Computed values

Formula	Space group	Theory	States at the Fermi level [per eV per atom]
rhombohedral MgNiTi(PO4)3	#161	r²SCAN+U	0.093
monoclinic Y3Au8Al3	#12	DFT (r2SCAN)	0.40
rhombohedral BaPdGaSn	#160	DFT (r2SCAN)	0.53
tetragonal Pd4CuGaP	#123	DFT (r2SCAN)	0.35
hexagonal HfNiGa	#189	DFT (r2SCAN)	0.25
tetragonal Ni2RuPt	#123	DFT (r2SCAN)	0.77
hexagonal ZrTa2	#194	DFT (r2SCAN)	1.54
tetragonal LaCu2Al9	#141	DFT (r2SCAN)	0.44
orthorhombic TiV2Pd	#40	DFT (r2SCAN)	0.84
cubic Pa2F9	#217	DFT (r2SCAN)	0.65
triclinic BaZnGa	#2	DFT (r2SCAN)	0.38
Ti2Fe2Co2InGa	P-4m2	DFT (r2SCAN)	0.43
orthorhombic Pd2PtTe2	#72	DFT (r2SCAN)	0.66
tetragonal Zr2SiAs3	#115	DFT (r2SCAN)	0.26
tetragonal Y2RhIr3P4	#115	DFT (r2SCAN)	0.42
monoclinic La6Te3SeS2	#12	r²SCAN+rVV10	0.34